* InCu2Ni (P4/mmm): r²SCAN-L average DOS within approximately ±0.2 eV of the Fermi level 0.479 states/eV per atom, mean Fermi velocity ⟨vF⟩ 6.054 10⁵ m/s
* Al2GaAs3 (P31m): PBEsol+D3 hole effective mass mh* harmonically averaged over directions 0.214 m₀